HSE06 hybrid DFT predicts that Co on Si's site in 3C-SiC in F-43m has a minimum Co–C interatomic distance in charge state +1 of 1.87 angstrom, an off-center displacement of Co (charge state +1) of 0.01 angstrom, a minimum Co–C interatomic distance in charge state 0 of 1.92 angstrom, an off-center displacement of Co (charge state 0) of 0.03 angstrom, a minimum Co–C interatomic distance in charge state -1 of 1.99 angstrom and an off-center displacement of Co (charge state -1) of 0.00 angstrom.